First-principles data

| Crystal | Case | Theory | Remark | Result |
|---|---|---|---|---|
| a-InGaO (In:Ga = 3:1) | O atom (bonded to 2 In and 1 Ga; 3.30 Å from the defect) at an O vacancy (charge +2; the missing O was bonded to 2 In and 1 Ga; nearest metals In at 2.5 Å, In at 2.6 Å, Ga at 2.9 Å, Ga at 3.1 Å and In at 3.5 Å) | DFT-r2SCAN | such values missed their lab check; a learned potential made the glass | NQCC C_Q for ¹⁷O 3.50 MHz; electric field gradient asymmetry parameter 0.19 |
| wurtzite CoO(0001) with 5.7 bridging OH per nm² (a model of cobalt's native oxide) | reaction [C6H5N]H* + Ru(EtCp)2 → [C6H5N]Ru(EtCp)* + EtCpH (Ru(EtCp)2 = bis(ethylcyclopentadienyl)ruthenium) at a full inhibitor layer of aniline (bound by aniline + OH* → C6H6N* + H2O; 3.6 per nm²), 1.40 nm² cell | HSE06-D3(BJ)//r²SCAN+rVV10 | not checked against measurements; from a constrained structure, not a true saddle | apparent activation energy relative to the separated reactants 5.36 eV; reaction barrier from the adsorbed state 6.22 eV |